Compound & Symmetry & System & Functional & Remark & Result \\
\hline
Zr4LiCu & Cmmm & - & MACE-MPA-0 (machine-learned potential) & - & K$_0$ 78 GPa \\
Y$_2$SbSe & R-3m & in the Sc$_2$SbSe lattice & mBEEF & - & mean density of states in a window of roughly ±0.2 eV centred on E$_F$ 0.316 states/eV per atom; mean magnitude of the group velocity on the Fermi surface 7.532 10⁵ m/s \\
La$_5$Al & Cmmm & - & HSE06 & - & calculated VBM–CBM gap 0.00 eV \\
CoPd$_5$ & P-62m & - & SevenNet-0 (machine-learned potential) & - & Hill shear modulus 40.39 GPa; polycrystalline Young's modulus (Hill) 112.3 GPa; c$_{11}$ 231.6 GPa; c$_{12}$ 158.1 GPa; c$_{13}$ 127.2 GPa; c$_{33}$ 255.8 GPa \\
Hg$_5$S$_2$Se$_3$ & Imm2 & - & PET-MAD-S 1.6 (machine-learned potential) & - & Hill shear modulus 12.97 GPa; polycrystalline Young's modulus (Hill) 35.75 GPa; isotropic Poisson ratio (VRH) 0.379; v$_L$ (polycrystal) 2.944 km s⁻¹; polycrystalline transverse sound velocity 1.301 km s⁻¹; Debye temperature derived from elastic moduli 143.5 K \\
GaAl$_4$N$_5$ & Imm2 & - & SG4 & without LO-TO splitting & highest optical phonon frequency at Γ 777 cm-1 \\
SrCd$_2$O$_3$ & P-3m1 & - & PBEsol & - & formation enthalpy -1.64 eV per atom \\
CaSn2 & P-3m1 & +4.5% uniaxial strain along [11-20], other dimensions held & optPBE-vdW & - & uniaxial tensile stress (negative in compression) 2.545 GPa \\